With DFT-r2SCAN, we obtain for Cs3CeF6 [Fm-3m] a net moment of 0.10 μB per atom.